Calculated properties

trigonal ordered Cd$_{0.25}$Hg$_{0.25}$Zn$_{0.5}$Se [P3m1] / HSE06@PBE / computed max. energy gap near E$_F$ 1.027 eV / computed HOMO-LUMO energy gap ΔE$_{HL}$ 1.027 eV
(110)-oriented monoclinic Ni$_3$Al$_4$ surface [C2/m], 3.6 Å thick film / rev-vdW-DF2 / WF 4.48 eV
orthorhombic LaY$_2$NbO$_7$ [Cmcm] / SevenNet-0+D3(BJ) (machine-learned potential) / bulk modulus 135 GPa
(11-20)-oriented WC-type niobium mononitride surface [P-6m2], 5.9 Å thick film / PBEsol / DOS within ~0.2 eV of E$_F$ 0.604 states/eV per atom
rhombohedral ordered Ga$_{0.2}$Al$_{0.8}$Sb [R3m] / PBEsol / speed of sound (shear waves, polycrystal) 2.557 km s⁻¹ / Debye temperature Θ$_D$ from the average sound velocity 275.1 K
cubic diamond (carbon), neutral V$_{C}$, 54-atom supercell, elemental reference states / PBE (remark: doubtful: it includes the strain energy of another functional's geometry) / formation energy E$_f$ 6.23 eV [measured: C (graphite, P63/mmc): vacancy formation energy 7 eV (for C)]
(10-10)-oriented rhombohedral NbMn surface [R-3m], 6.0 Å thick film / PBE (remark: doubtful) / WF 4.00 eV
Pd2Cu3 [P4/mmm], Au substituting for Cu (site 2 of 4), 8.33% Au / LDA / lattice parameter a 2.919 Å / c-axis length 14.81 Å / average nearest-neighbor distance at the 8-coordinate dopant site 2.668 Å / ΔV$_{atom}$/V$_{atom}$ 2.602 %